{"formula": "TiMo3S5Se3", "sg": "Cm", "case": "Sb substituting for Se (site 2 of 3), 1 in 6", "xc": "r2SCAN+rVV10", "substitutional energy [eV]": 2.04}
{"formula": "NbRh", "sg": "P2/m", "case": "titanium substitutional on niobium (TiNb) (site 1 of 2), substitution level 1/12", "xc": "r²SCAN", "remark": "doubtful: the cells may differ in a second way, such as a distortion that only some of them made, so their differences needn't come from the stated change", "substitutional energy [eV]": -0.79}
{"formula": "In4Ga2PAs5", "sg": "C2", "case": "lead substitutional on indium (PbIn) (next to 3 As and 1 P), substitution level 1/12", "xc": "r2SCAN+rVV10", "remark": "doubtful", "substitutional energy [eV]": 1.47}
{"formula": "Ni3C", "sg": "R-3c", "case": "N substituting for C, 1 in 8", "xc": "r²SCAN", "substitutional energy [eV]": -0.10}
{"formula": "FeIr3", "sg": "Pm-3m", "case": "rhodium substitutional on iridium (RhIr), substitution level 1/24", "xc": "MACE-MPA-0 (machine-learned potential)", "substitutional energy [eV]": -0.07}
{"formula": "Cu2ZnSiS4", "sg": "Pmn21", "case": "Cd substituting for Si, 1 in 4", "xc": "optB88-vdW", "remark": "doubtful: it includes the strain energy of another functional's geometry", "substitutional energy [eV]": 1.49}
{"formula": "SnS2", "sg": "I-42d", "case": "Sb substituting for Sn, 1 in 10", "xc": "LAK", "remark": "doubtful: it includes the strain energy of another functional's geometry", "substitutional energy [eV]": 1.69}
{"formula": "stannite Cu2CdSiTe4", "sg": "I-42m", "case": "Se substituting for Cu, 1 in 8", "xc": "HSE06", "remark": "doubtful: it includes the strain energy of another functional's geometry", "substitutional energy [eV]": 2.24}